Computed values

Formula  Symmetry  Case  Functional  Remark  Result
α-cristobalite SiO₂(101) surface with 4.9 single silanol groups per nm²  -  band of the Si-O stretch of OH bonded to Si (mixed with the motion of the slab's own bonds; the higher in wavenumber of 2 such; one mode per cell) at the reacting site after the step O-H* + MoOCl4 → O-MoOCl3* + HCl, supercell cross-section 1.6 nm²  r2SCAN+rVV10  the product may have lower forms  average length of the stretching bonds 1.619 Å; axial component of the bond's Cartesian interatomic force constant 28.4 eV/Å²; participation of the named motion in the band 46 %
CoCl(ad) + H(ad) → Co(ad) + HCl(ad) on Co/Si-terminated CoSi(100)  -  -  harmonic transition-state theory on r2SCAN+rVV10//rev-vdW-DF2  the same calculation in rev-vdW-DF2 missed its lab check on barriers; the energy of spin polarization is rev-vdW-DF2's; the saddle is mainly another motion than the bond's breaking; the slab's lower magnetic state isn't used  lg(kf/s⁻¹) at 200 °C, site-normalised, unit coverages -6.8; lg(kf/s⁻¹) at 300 °C, site-normalised, unit coverages -3.1; lg(kf/s⁻¹) at 400 °C, site-normalised, unit coverages -0.4; log10 of the reverse rate constant in s⁻¹ at 300 °C, per site at unit coverages 12.5
the reaction H2* → 2 H* on Ir(111) precovered with 3.1 acac per nm²  -  1.61 nm² cell, acac: acetylacetonate  rev-vdW-DF2  this method missed its lab check on clean surfaces' barriers; the layer rearranges into a lower form than its reference; the layer has a lower arrangement that the search missed; the search may have missed a lower arrangement of the layer; no saddle, as the path falls straight to the products; the top lies below the separated reactants or products  energy at the proposed path's maximum minus that of the non-interacting adsorbed products 0.54 eV
gas-phase reaction WBr6 + SiH4 → WHBr5 + SiH3Br  -  -  r2SCAN-D4//PBE0-D3(BJ)  not checked against measurements  reaction enthalpy at 298 K 0.1 kJ mol⁻¹
two-atom system of uncharged Ar and Cr in free space  -  lowest-energy electronic solution found, classical scattering integral over the repulsive part of the pair potential, energy as ECM  scalar-relativistic Hartree-Fock  not checked against measurements  σm at 100 eV 3.45 Å²; σm at 300 eV 1.93 Å²; σm at 1000 eV 0.948 Å²; σm at 3000 eV 0.436 Å²
single hydrogen atom at an oxygen vacancy site in amorphous In-Ga-Zn oxide, cation ratio In:Ga:Zn = 10:1:1  -  In–H–In bridge in charge state -1, bonds of 1.84 and 2.24 Å, min. H···O separation 2.68 Å  r²SCAN  a learned potential made the glass; this method's wavenumbers just missed their lab check  harmonic ν_max of H 1398 cm-1; q_Bader(H) -0.49 e
a free-standing (001) film of 6 cation layers cut from polar orthorhombic (Pca21) ZrO2  -  polar axis c, with 3 H2O taken up on each face and 1 × (H⁺ taken off on the positive face and H⁺ added on the negative face) per 27 Å² cell  r2SCAN+rVV10  not checked against measurements  mean Bader charge of H2O bound to no cations (at the polarization's negative face) -0.02 e; average M–H₂O bond length for H₂O attached to 1 metal center at the P− surface 2.27 Å; mean atoms-in-molecules (AIM) charge of H₂O linked to 1 cation on the negatively poled face -0.02 e
hexagonal ruthenium  P6₃/mmc  free-standing wire, 1.21 nm across and running along [2-1-10],, 23 atoms per unit cell, T = 300 K, transport along the wire axis  RPBE on rescaled r2SCAN geometries  not checked against measurements; functionals differ widely on its moments; its moments gain little, and may vanish with more k-points  Sharvin conductance 21.0 G₀; ballistic conductance per unit cross-sectional area 1.39 ×10¹⁵ S/m²; (G_bal/A)/(G_bal/A)_bulk 0.966; σ/σ_bulk (same constant τ) 0.584
monoclinic hafnia  -  point defect Ruᵢ  r²SCAN  the spin is unsure; a lower state may be missing  number of unpaired electrons (q = +5) 1; number of unpaired electrons (q = +4) 2; number of unpaired electrons (q = +3) 1; number of unpaired electrons (q = +2) 0.0; number of unpaired electrons (q = +1) 1; number of unpaired electrons (q = 0) 0.0
a-InGaZnO₄ model prepared by cooling at 270 K/ps  -  O atom (bonded to 1 In, 1 Ga and 1 Zn at 1.84 to 2.03 Å), non-defective cell, melt-quench realization 8  LAK on r2SCAN geometries  such values missed their lab check; a learned potential made the glass  ¹⁷O quadrupole coupling constant (C_Q) 4.53 MHz
phosphorus-for-selenium substitution paired with a neighbouring selenium vacancy within the same selenium sublayer of free-standing 1L 2H-WSe₂  -  -  rev-vdW-DF2  such values missed their lab check  transition level ε(0/−) measured from the VBM 0.49 eV; transition level ε(0/−) measured down from the CBM 1.11 eV; CTL (0/-1) w.r.t. vacuum -4.83 eV
surface-fluorinated bixbyite In₂O₃(111) (F coverage: 3.4 atoms/nm²)  -  ligand transfer F* + HCl → Cl* + HF, which hands Cl to a top In atom (originally bonded to 3 O and 3 F), 1.78 nm^2 surface supercell  HSE06-D3(BJ)//r2SCAN+rVV10  r2SCAN+rVV10 missed its lab check on barriers; a barrierless path may exist  energy barrier from the adsorbed state 0.34 eV; ΔETS (relative to the separated reactants) 0.11 eV; Ea,rev (from the adsorbed products) 1.68 eV; maximum energy climb along the path through desorption, from any state to a later one 1.00 eV
H:Si(001)-2×1  -  reaction Si2Cl6(g) + H* → SiCl3* + SiHCl3(g) (exchange with a surface group; the two bonds swap partners) at a surface Ge atom next to Si, slab area 2.36 nm² per cell  r2SCAN+rVV10  -  μz(TS) − μz(initial surface) per cell with z pointing out of the surface -0.07 e Å; Hirshfeld charge Q_Hirsh (reacting Ge, TS) 0.00 e; Hirshfeld charge Q_Hirsh (reacting H, TS) -0.07 e; Δμz per cell (z outward, surface after the step minus surface before, any gaseous product removed) -0.19 e Å
decomposition of adsorbed Ti(NH)Br₃ to adsorbed TiBr₃ and adsorbed NH on N/Ti-terminated TiN(100)  -  -  harmonic transition-state theory on RPBE//rev-vdW-DF2  -  log10 kf(200 °C) in s⁻¹ -13.1; log10 kf(300 °C) in s⁻¹ -8.4; log10 kf(400 °C) in s⁻¹ -5.1; log10 of the reverse rate constant in s⁻¹ at 300 °C, per site at unit coverages 5.0
decomposition step of surface-bound cyclic CH₂CH₂CH₂CHCH to cyclic CH₂CH₂CHCHCH plus adsorbed H on Cu(111)  -  -  optB88-vdW//rev-vdW-DF2  the same calculation in rev-vdW-DF2 missed its lab check  reaction barrier measured from the adsorbed reactant 1.29 eV; transition-state energy relative to the gas-phase reactant 0.63 eV
gas-phase electron–SF₄Br collision process yielding the SF₃Br⁺ fragment ion, a neutral F atom and 2 free electrons  -  -  PBE0-D3(BJ)//ωB97X-D3(BJ)  not checked against measurements; a species has a lower, rearranged form; the neutral has a lower form  thermochemical reaction threshold ΔE(0 K) 11.34 eV
Si–CF₃ bond cleavage in gas-phase Si(CF₃)  -  -  ωB97M-V//ωB97X-D3(BJ)  not checked against measurements  bond dissociation energy at 0 K 2.93 eV
gaseous [GaH2I]2  -  -  PBE0-D3(BJ)  -  Ga-H bond distance, center to ligand 1.537 Å; Ga-I bond distance, center to ligand 2.709 Å; q(Ga) of the central atom, IAO 0.31 e; Bader charge of the central Ga atom 1.15 e; d(M···M), M = central atom 3.491 Å
a-In–Ga–Zn–O with cation ratio In:Ga:Zn = 2:2:1  -  O atom (bonded to 3 Ga and 1 Zn at 1.90 to 2.02 Å), non-defective cell, melt-quench realization 3  r2SCAN with semicore states  such values missed their lab check; a learned potential made the glass  ¹⁷O quadrupole coupling constant (C_Q) 2.19 MHz
ferroelectric lithium tantalate  R3c  point defect La_{Li}, chemical potentials referenced to the elemental phases  rev-vdW-DF2 with HSE06 band edges  not checked against measurements  formation energy with the Fermi level at midgap -3.11 eV; q minimizing the formation energy E_f(q) at EF = Eg/2 above the VBM 2 e
solid Ru(C5F5)(C5H5) (C5F5 has SMILES Fc1c(F)c(F)[c-](F)c1F)  -  molecular crystal, sp. gr. P21/m, Z(primitive) = 2, assumed isotypic with the Fe analogue  PBE0-D4//rev-vdW-DF2  the same calculation in rev-vdW-DF2 missed its lab check on differences between like compounds  energy of sublimation in the static-lattice approximation 71.7 kJ mol⁻¹; solid-to-gas enthalpy change at 298 K 66.1 kJ mol⁻¹; D4 term of the sublimation energy excluding zero-point and thermal effects 76.2 kJ mol⁻¹
bare NiAl (110) substrate  -  surface Al atom (bonded to 6 Ni and 4 Al, and to O of the adsorbate; 0.1 Å above the adsorbate-free surface's top heavy atom; one of 2 alike) beside reacted CO2 (split into O (on Al and Ni) and CO (on Ni)), adsorption density 1.08 nm⁻²  r2SCAN ΔSCF on r2SCAN+rVV10 geometries  its lab check passed, but had no case like this; its calibration, in a metal, may not carry over; other products may be lower  Al 2p3/2 core-level binding energy relative to EF (calibrated against one experimental peak) 72.84 eV
cubic titanium carbide  Fm-3m  Si diffusion via vacancies, occupying the C lattice site, associated with a missing C atom  HSE06 on r2SCAN geometries  not checked against measurements; a hybrid on so coarse a k-mesh is unreliable in a metal; activation energies built on it missed their lab check  Em (3D) 2.13 eV
polar orthorhombic (Pca2_1) Hf₀.₅Zr₀.₅O₂, La on 3.12% of cation sites, Y on 3.12% of cation sites, compensating O vacancies on 1.56% of O sites  -  σ = 0, single SQS configuration, Hf₁₅Zr₁₅LaYO₆₃  r2SCAN+rVV10  -  effective coordination number of Y 6.8; mean interatomic distance from Y to its bonded neighbors 2.268 Å; effective coordination number of O 3.4; mean interatomic distance from O to its bonded neighbors 2.141 Å
hexagonal molybdenum ditelluride  -  point defect N_{Te}  r2SCAN+rVV10  -  net atomic charge of N from Bader analysis, defect charge state 0 -1.21 e; net atomic charge of N from Bader analysis, defect charge state -1 -1.23 e
the reaction Ta(HI)NI* → TaNI* + HI* on N-terminated ε-TaN(10-11)  -  -  optB88-vdW//rev-vdW-DF2  the same calculation in rev-vdW-DF2 missed its lab check  reaction barrier measured from the adsorbed reactant 0.41 eV
ferroelectric o-phase (Pca21) Hf₀.₅Zr₀.₅O₂ (111) layer between two grounded Ru (0001) contacts  -  6 cation planes thick, ordered alloy, hcp Ru strained to fit the film, abrupt single-domain model, polarization counted from cubic fluorite, with Al in place of all the outermost cations and 1/2 O removed for each outermost cation at its top interface, polarized away from the top interface, at the interface that the polarization points away from  r2SCAN+rVV10  not checked against measurements; the film reconstructed here  out-of-plane separation Δz between the film's outermost cations and the electrode's terminating plane 2.71 Å; corrugation of the electrode plane nearest the film 0.16 Å; net Bader charge on the half of the electrode adjacent to the interface 0.74 e/nm²; average Bader charge of the film's outermost O atoms -1.47 e; maximum vertical offset Δz of the film's O from its outermost cations (positive toward the electrode) 0.81 Å
TiCl₂* → TiCl* + Cl* step on the Al-terminated γ-TiAl(110) slab  -  -  optB88-vdW//rev-vdW-DF2  this method puts whole depositions too far uphill  surface reaction energy ΔE, each adsorbate in its own cell 0.79 eV
borophosphosilicate glass with three B and two P to 14 Si (modelled as Si28B6P4O75)  -  reaction B-O + H2 → B-H + H-O of one molecule with one B-O bond, at one 1.37 Å bond picked for a low transition state, with the attacked B bonded to 3 O, and the leaving O to 1 B and 1 Si at an angle of 129° to the bond  r2SCAN+rVV10  the glass is a bond-switching model; the highest of 2 saddles  ZPE correction to the TS energy (relative to the gas-phase molecule and the empty glass) 0.13 eV
cubic ruthenium aluminide  Pm-3m  point defect Ruᵢ  RPBE + transition-state theory with r2SCAN vibrations  the same calculation in r2SCAN missed its lab check on diffusion in compounds; the barrier is too low for transition-state theory; uses lower magnetic states in which it wasn't relaxed  log10(D_defect / cm² s⁻¹) at 300 °C -3.6
amorphous Si3N4 with 4.3 NH2 and 4.3 NH per nm²  -  MoCl5 adsorbed on a full inhibitor layer of octylphosphonic acid (bound by OctPO3H2 + NH2* → PC8H18O3* + NH3; 4.3 per nm²), less one molecule per cell,, 1.16 nm² cell, gas at 10 Pa  transition-state theory on HSE06-D3(BJ)//r2SCAN+rVV10  not checked against measurements; one patch of a glass that a learned potential made; the reference layer relaxed to a lower form; the slab has a lower form; with estimated vibrations  log₁₀ of the equilibrium fractional surface coverage of the undissociated molecule at 400 °C, reactions excluded -8.6
dissociative electron ionization of gaseous GaH₃(OH₂) to GaH₃⁺ (as an ion–neutral complex), H₂O and 2 electrons  -  -  r2SCAN-D4//ωB97X-D3(BJ)  not checked against measurements  thermochemical reaction threshold ΔE(0 K) 10.67 eV